Crystal; Space group; Theory; Remark; Formation energy [eV/atom]
WOs2Ni; P4/mmm; DFT-LDA; doubtful: it includes the strain energy of another functional's geometry; 0.02
PdAu3Sn6; P3m1; r²SCAN; -; -0.17
Ru3Pd3Al5Ge; Cmm2; AM05; doubtful: it includes the strain energy of another functional's geometry; -0.75
Zn2Hg3SeTe4; Immm; PET-OMat-S (machine-learned potential); -; -0.07
TaMn2Ga; P4/mmm; r²SCAN; -; -0.12
Hf3S3Se2Te; P3m1; r2SCAN+rVV10; doubtful: it includes the strain energy of another functional's geometry; -1.61
In2B3NSb4; R3m; WC; doubtful: it includes the strain energy of another functional's geometry; 0.43
YScGaN3; Imm2; DFT-LDA; doubtful: it includes the strain energy of another functional's geometry; -1.45
SnPtO4; P2/m; GGA-PBEsol; -; -1.16
NaBaP; F-43m; RPA@r2SCAN; -; -0.92
ZrNb2WC4; C2/m; SOGGA11; -; -0.76
NaAlSnPbO6; R3; MACE-MPA-0 (machine-learned potential); -; -1.89
SrHfSb; I4/mmm; GGA-PBEsol; -; -0.63
Pd2SnS6; C2/m; HSE06+D3(BJ); doubtful: it includes the strain energy of another functional's geometry; -0.38
Ti2WMoC4; C2/m; optB88-vdW; doubtful: it includes the strain energy of another functional's geometry; -0.55
ScPt5; P6/mmm; PET-OMat-S (machine-learned potential); -; -0.50
In4GeTe3; I4/mmm; HSE; doubtful: it includes the strain energy of another functional's geometry; -0.18
TiTaCr; Imma; MACE-MPA-0 (machine-learned potential); -; 0.03
Sr8AuN4; R-3m; DFT-LDA; -; -0.98
RbKS; Pnma; PET-OMat-S+D3(BJ) (machine-learned potential); -; -1.16
Cs3Na3Sb2; P3m1; HSE; -; -0.44
Cu6NAsBi2; Fm-3m; vdW-DF-C09; doubtful: it includes the strain energy of another functional's geometry; 0.37
Ga2Al3NSb4; R3m; SevenNet-l3i5 (machine-learned potential); -; -0.04
Au4Ga3Sb3; P3m1; revTPSS; doubtful: it includes the strain energy of another functional's geometry; -0.06
PtZr2Se3Te2S; Cm; HSE06+D3(BJ); doubtful: it includes the strain energy of another functional's geometry; -1.01
SnGeSe4; P-42c; MACE-MPA-0 (machine-learned potential); -; -0.28
ScTaZn4; P6_3mc; r2SCAN-L; -; -0.11
TiFe2Cd; P4/mmm; HSE; doubtful: it includes the strain energy of another functional's geometry; 0.03
Sc2CuAlO5; P3m1; DFT-LDA; doubtful: it includes the strain energy of another functional's geometry; -2.96
Sb4Te3; R-3m; MACE-MPA-0 (machine-learned potential); doubtful: it includes the strain energy of another functional's geometry; -0.10
EuLiTeF; P4/nmm; r²SCAN; -; -2.50
Sn3Se4; P2_1/c; r2SCAN+rVV10; -; -0.35